Calculated properties

Crystal; Space group; System; Method; Remark; Result
Al-doped Σ5 (001) twist grain boundary of fcc Cu; -; 1.56 solute atoms per nm²; RPBE; the same calculation in r2SCAN missed its lab check; solute segregation energy from its most stable site in bulk Cu to the most favourable segregation site (negative for exothermic segregation) -0.05 eV
2D GeS (monolayer, SnS prototype); -; at +2% biaxial strain, relaxed from a polar start; r2SCAN; not checked against measurements; "armchair-direction 2D stress (positive in tension) 0.57 N/m; zigzag-direction 2D stress (positive in tension) 1.23 N/m"
a-InGaZnO4 (6.9 OH/nm²); -; "reaction [C4H9S]* + HfCl4 → Cl* + [C4H9S]HfCl3 at a full inhibitor layer of butanethiol (bound by BuSH + OH* → C4H9S* + H2O; 5.2 per nm²), 1.16 nm² cell, gas at 10 Pa"; transition-state theory on r2SCAN+rVV10; "not checked against measurements; in the adsorbed product the ligand only bridges to the surface; one patch of a glass that a learned potential made; the separated products may be too high; the slab has a lower form; with estimated vibrations"; "−kB d ln k_des/d(1/T) of the gaseous product at 250 °C 1.33 eV; log10 of the pre-exponential factor for product desorption in s⁻¹ at 250 °C 21.5; log10 of the desorption rate constant of the gaseous product in s⁻¹ at 250 °C 8.7"
OH-terminated wz-CoO(0001), 5.7 bridge-bonded OH per nm², a model for cobalt's native oxide; -; reaction SiMe3(NMe2) → SiMe3* + NMe2* (SiMe3(NMe2) = (dimethylamino)trimethylsilane), 1.40 nm² cell; rev-vdW-DF2//r2SCAN+rVV10; "not checked against measurements; this method nearly closes the oxide's gap"; ΔEr for forming the adsorbed products from the non-interacting reactants -0.91 eV
an isolated pair of neutral As and Y atoms; -; lowest electronic state found, relative to the separate atoms; scalar-relativistic LDA; not checked against measurements; "interaction potential at an internuclear distance of 0.7 Å 620.6 eV; interaction potential at an internuclear distance of 0.8 Å 374.9 eV; interaction potential at an internuclear distance of 0.9 Å 238.6 eV; interaction potential at an internuclear distance of 1 Å 156.0 eV; interaction potential at an internuclear distance of 1.1 Å 102.7 eV; interaction potential at an internuclear distance of 1.2 Å 67.41 eV"
GeO2/Ge(001) stack (structure 2); -; "Ge atom (bonded to 1 O at 1.78 Å and 3 Ge at 2.43 to 2.44 Å; 2.4 Å from the defect's centre; 0.8 Å into the Ge from the interface) at a Ge dangling bond (backed by two O and one Ge) (charge +1; 0.2 Å into the amorphous GeO2 from the interface) in a stack"; HSE06 ΔSCF; "atoms' shifts narrowly missed their lab check; one small model of the interface"; defect-induced shift in the Ge 2p binding energy of the same atom 0.63 eV
amorphous HfO2 with 6.7 OH per nm²; -; "reaction O-H* + HfCp2Me2 → O-Hf(C5H5)2Me* + CH4 (HfCp2Me2 = bis(cyclopentadienyl)dimethylhafnium) at a full inhibitor layer of butanethiol (bound by BuSH + OH* → C4H9S* + H2O; 3.3 per nm²), 1.19 nm² cell, gas at 10 Pa"; transition-state theory on optB88-vdW//r2SCAN+rVV10; "not checked against measurements; a spectator ligand has slipped on or left its metal; a surface atom is drawn up, over an unknown barrier; an unconfirmed saddle; one patch of a glass that a learned potential made; with estimated vibrations"; decadic logarithm of the rate coefficient in s⁻¹ for reaction out of the adsorbed state at 250 °C -9.6
gas-phase dissociative electron attachment e⁻ + SnMe(OH) → SnMe⁻ + OH; -; -; ωB97M-V//ωB97X-D3(BJ); not checked against measurements; thermodynamic threshold (T = 0 K) 3.09 eV
gaseous CH3N(CH2)CH2CH3; -; -; ωB97M-V//ωB97X-D3(BJ); "not checked against measurements; the ion is at best metastable"; EA (adiabatic) -0.33 eV
WSi2; -; (2 1 -1) free surface, C11b structure, unreconstructed, vicinal to (110), second lowest-energy edge termination in PBEsol at midway chemical potentials, whose least coordinated atom is Si with 5 neighbours, with 1 more Si atom per period than the crystal and its terraces would have; r2SCAN+rVV10 on rescaled PBEsol geometries; not checked against measurements; surface energy (chemical potentials midway between the pure elements' limits) 2.87 J m-2
amorphous In-Ga-Zn oxide (In:Ga:Zn = 4:2:3); -; "O atom (bonded to 1 In, 1 Ga and 1 Zn; 3.74 Å from the defect) at an O vacancy (charge +2; the missing O was bonded to 2 In, 1 Ga and 1 Zn; nearest metals Zn at 1.8 Å, Ga at 2.5 Å, In at 2.6 Å, In at 2.7 Å and Zn at 3.5 Å)"; r2SCAN; "not checked against measurements; a learned potential made the glass; the structure isn't a minimum in HSE06; without the cell's charged background, about 0.2 eV higher per unit of positive charge; with the core hole its sign may differ"; "initial-state O 1s core-level binding energy shift relative to the O average in the defect-free film -0.25 eV; initial-state O 1s core-level binding energy shift relative to the same atom in the defect-free structure -0.21 eV"
Pt (111), bare; -; "reaction MoCl5 → MoCl4* + Cl* at a full inhibitor layer of bis(dimethylamino)dimethylsilane (bound by SiMe2(NMe2)2 → SiC6H17N2* + ½ H2; 1.2 per nm²), 1.67 nm² cell, gas at 10 Pa"; transition-state theory on optB88-vdW//r2SCAN+rVV10; "not checked against measurements; its electronic state is in doubt; the product can fall back, so it assumes a further step that takes 1 s; with estimated vibrations"; "log10 of the site-normalised net rate (s⁻¹) at 250 °C, parallel reactions not considered 0.5; log10 of the site-normalised net rate (s⁻¹) at 400 °C, parallel reactions not considered 0.5; log10 of the site-normalised net rate (s⁻¹) at 550 °C, parallel reactions not considered 0.6"
4-atom Pt nucleus on a substrate-free MoS2 monolayer with one S vacancy for every 16 top S sites; -; lowest form found, unreacted with the surface; r2SCAN+rVV10; "this method missed its lab check; each separated part has a vacancy of its own"; "per-atom dissociation energy of the supported cluster into isolated adatoms -1.15 eV; binding energy of one atom to the rest of the adsorbed cluster, relative to an isolated adatom (positive if bound) -1.09 eV; ΔE of fission into supported clusters of size 2 and 2 0.13 eV"
a free-standing (111) film of 5 cation layers cut from non-polar orthorhombic (Pbcn) Hf0.5Zr0.5O2; -; indexed on a 4.9 × 5.7 × 5.2 Å cell, Hf and Zr in alternate planes, with 2 H2O taken up on each face per 48 Å² cell; LDA on r2SCAN+rVV10 geometries; the same calculation in r2SCAN+rVV10 missed its lab check; "surface energy (mean of both faces, relative to the crystal and free H2O at 0 K) 0.08 J m-2; ΔE per adsorbed H2O with respect to the clean film (negative when adsorption is favored) -2.143 eV"
ZnSe; F-43m; CTB on (111), a rotation twin, under 2% compressive biaxial strain in the plane, repeated every 36 Å; r2SCAN; not checked against measurements; calculated Eg without the fault 1.898 eV
CH3NHCH2* → CH3NHCH* + H* on Mo(110); -; -; harmonic transition-state theory on r2SCAN+rVV10//rev-vdW-DF2; the same calculation in rev-vdW-DF2 missed its lab check on barriers; "log10 of the forward rate constant in s⁻¹ at 200 °C 8.5; log10 of the forward rate constant in s⁻¹ at 300 °C 9.3; log10 of the forward rate constant in s⁻¹ at 400 °C 9.8; log10 of the reverse rate constant in s⁻¹ at 300 °C, per site at unit coverages 4.6"
the reaction Ru(EtCp)(dmpd)* + O* → Ru(cyclo[C(CHCH3)CHCHCHCH])(dmpd)* + OH* on Ru(0001) precovered with 5.0 O per nm²; -; 1.59 nm² cell, dmpd: 2,4-dimethylpentadienyl; harmonic transition-state theory on RPBE//rev-vdW-DF2; "no saddle, and the path may rise further; may be too fast, as any rise to the separated fragments isn't counted"; "log10(kf/s⁻¹) at 200 °C, per site at unit coverages -4.2; log10(kf/s⁻¹) at 300 °C, per site at unit coverages -1.3; log10(kf/s⁻¹) at 400 °C, per site at unit coverages 0.7"
gaseous Ta(NtBu)(NEt2); -; name: (tert-butylimido)(diethylamido)tantalum; ωB97M-V//ωB97X-D3(BJ); -; "contribution of tantalum 6s atomic orbitals to the molecular orbital that loses an electron on vertical ionization 57 %; contribution of tantalum 5d atomic orbitals to the molecular orbital that loses an electron on vertical ionization 33 %; fraction of the vertically ionized orbital outside the occupied free-atom shells 6 %; root-mean-square (RMS) radius of the orbital from which the electron is removed in vertical ionization 1.8 Å"
alpha-quartz SiO2; P3221; interstitial Fe, net spin 3 μB at charge +1 and 4 μB at charge 0, in a metastable form at charge +1; r2SCAN; "the spin is unsure; from an extrapolated curve; such values missed their lab check"; lattice relaxation energy in charge state 0, starting from the relaxed structure of charge state +1 1.89 eV
amorphous fluorinated silicon oxide (SiOF) with 7 at.% fluorine (simulation cell Si36F8O68); -; one Kr atom, at one cell's bottleneck, in a ring of 11 Si and 11 O atoms, centred 1.65 Å from the nearest atom of the undisturbed glass, closest contact Kr to F 2.71 Å; PBE0-D3(BJ) on r2SCAN+rVV10 geometries; "not checked against measurements; the glass is a bond-switching model"; "permeation activation energy EP (maximum along the most favorable pathway through the glass, measured from the free gas) 1.41 eV; diffusion energy barrier ΔE_diff (top of the easiest pathway through the glass, with the lowest-energy site as zero) 1.67 eV"
aqueous conversion of [Ni(NH3)2(OH)(H2O)3]⁺ (octahedral, triplet) to [Ni(NH3)2(OH)(H2O)2]⁺ (square pyramidal, triplet); -; balanced by liquid water; r2SCAN-D4/SMD//B3LYP-D4 with no outer waters; not checked against measurements; standard Gibbs energy difference (products − reactants) at 25 °C 11.1 kJ mol⁻¹
F–Lu pair (neutral atoms, isolated); -; lowest electronic state found, head-on collision, by centre-of-mass energy; scalar-relativistic MP2; not checked against measurements; "distance of closest approach r0 at E = 1 eV 1.384 Å; distance of closest approach r0 at E = 3 eV 1.348 Å; distance of closest approach r0 at E = 10 eV 1.254 Å; distance of closest approach r0 at E = 30 eV 1.099 Å; distance of closest approach r0 at E = 100 eV 0.879 Å; distance of closest approach r0 at E = 300 eV 0.685 Å"
aqueous Ti(OH)2F-OTi(OH)3 + H3PO4 reaction (Ti–O cleavage, TiO2 cluster model); -; 3 further explicit waters, etchant at 1 mol/L, an alternative to the lowest path found, a path on which the metal first binds the new group; LC-ωPBE-D3(BJ)/SMD//B3LYP-D4; "this method missed its lab check; rough, as a constrained structure stands in for a saddle; the metal has fewer neighbors than in many solids, so may react far more easily than its film; the metal may hold too few waters; ωB97M-V's barriers on metals are below measured ones; forms with a further bridge, which can be much lower, were left out"; activation free energy at 25 °C (largest rise from the reactants or any earlier minimum) 50.4 kJ mol⁻¹
SiO2/Si3N4; -; "O atom (bonded to 2 Si at 1.67 to 1.68 Å and 1 Na at 2.56 Å; bonded to the added Na; 4.1 Å into the amorphous SiO2 from the interface) at interstitial Na (charge +1; 2.9 Å into the amorphous SiO2 from the interface) in a stack"; r2SCAN ΔSCF on HSE06 geometries; "atoms' shifts narrowly missed their lab check; one small model of the interface"; ΔEB(O 1s) referenced to the average line position inside the a-SiO2 layer without the defect 1.09 eV